Calculated properties

DFT (r2SCAN) run on Ti2AlB6 in C2/m finished: volume = 8.5 Å³/atom
hybrid DFT (HSE06) run on monoclinic Zn2La2SbAsO2 in P2/m finished: volume = 20.8 Å³/atom